First-principles data

Formula  Symmetry  System  Method  Remark  Result
NbIrCo2  Amm2  +1% uniaxial strain along [010]  optB88-vdW  -  electronic density of states near the Fermi level (within about 0.2 eV) 0.836 states/eV per atom
Au4CuIn4  I-42m, No. 121  -  DFT-PBEsol  -  electronic density of states near the Fermi level (within about 0.2 eV) 0.327 states/eV per atom
B19 VPt  -  pressurized to 10 GPa  DFT (LDA)  -  electronic density of states near the Fermi level (within about 0.2 eV) 0.942 states/eV per atom; average band velocity magnitude at EF 3.270 10⁵ m/s
Rh2Pt3Cu2  R3m  -  DFT-r2SCAN  -  electronic density of states near the Fermi level (within about 0.2 eV) 1.216 states/eV per atom
Y2AgCd  P4/mmm, No. 123  (001) plane strained biaxially by +3.6%  DFT-r2SCAN  -  electronic density of states near the Fermi level (within about 0.2 eV) 0.716 states/eV per atom; average band velocity magnitude at EF 4.225 10⁵ m/s; avg. in-plane stress (+ = tension) 3.186 GPa
RuFeCoGa  F-43m, No. 216  -  r²SCAN-L  -  electronic density of states near the Fermi level (within about 0.2 eV) 0.645 states/eV per atom; average band velocity magnitude at EF 2.558 10⁵ m/s; near-EF spin polarization -12.34 %; largest local spin magnetic moment μ_spin 2.838 Bohr magnetons
Mn3Fe2Ni2  R3m, No. 160  -  DFT-HSE06  -  electronic density of states near the Fermi level (within about 0.2 eV) 0.962 states/eV per atom
delta-TaNi3  -  (001) plane strained biaxially by -1.5%  LAK  -  electronic density of states near the Fermi level (within about 0.2 eV) 0.567 states/eV per atom
Co5Au  Cmmm, No. 65  -  DFT-r2SCAN  -  electronic density of states near the Fermi level (within about 0.2 eV) 0.698 states/eV per atom; near-EF spin polarization -66.16 %; largest local spin magnetic moment μ_spin 1.952 Bohr magnetons
MoPt3Si2  P4/mmm  -  DFT-HSE06  -  electronic density of states near the Fermi level (within about 0.2 eV) 0.473 states/eV per atom
Ba4Pt2AuZn  P-6m2, No. 187  (11-20) plane strained biaxially by +1.6%  DFT-HSE06  -  electronic density of states near the Fermi level (within about 0.2 eV) 0.558 states/eV per atom
MnRhPd6  Fmmm, No. 69  -  DFT-PBEsol  doubtful  electronic density of states near the Fermi level (within about 0.2 eV) 1.487 states/eV per atom
Pd3InSn2  P-6m2, No. 187  pressurized to 2 GPa  LAK  -  electronic density of states near the Fermi level (within about 0.2 eV) 0.419 states/eV per atom
KLaNbTiO6  F-43m, No. 216  -  DFT-r2SCAN  -  electronic density of states near the Fermi level (within about 0.2 eV) 0.222 states/eV per atom
Zr2RuGe2  P4/mbm  +1% uniaxial strain along [110]  DFT-PBEsol  -  electronic density of states near the Fermi level (within about 0.2 eV) 0.354 states/eV per atom; strain-induced change in total energy 1.419 meV/atom; uniaxial tensile stress (negative in compression) 2.574 GPa
Ni7Ge  P-6m2, No. 187  -  DFT (LDA)  -  electronic density of states near the Fermi level (within about 0.2 eV) 1.632 states/eV per atom; near-EF spin polarization -49.24 %; largest local spin magnetic moment μ_spin 0.440 Bohr magnetons